| Crystal | Symmetry | Method | Remark | Highest optical phonon frequency at Γ [1/cm] |
|---|---|---|---|---|
| ScGe2TaO8 | I-4m2, No. 119 | r2SCAN | without LO-TO splitting | 938 |